DFT results

Formula; Space group; Theory; Result
PdRh₂V; #123; r2SCAN; average volume per atom 14 A^3/atom
BiLaNi; #216; r²SCAN shifted to the HSE06 gap + spin-orbit coupling; "coefficient of direct absorption for 589 nm light 54 per μm; limiting efficiency of a 0.5-micrometre-thick solar cell based on the direct absorption spectrum 6.1 %"